{"compound": "monoclinic hafnia", "system": "Te replacing O (Te_O), O site with Hf coordination number 4 and average bond distance 2.20 Å, supercell moment 0 μB for charge +4, 1 μB for charge +3", "method": "HSE06 hybrid DFT", "remark": "it has rearranged away from the named sites; one charge is never the lowest (negative U); an unsure charge correction; from an extrapolated curve; such barriers missed their lab check, and real ones can be far lower", "classical electron trapping barrier from configuration-coordinate potential energy curves, defect charge +4 before capture [eV]": 0.57}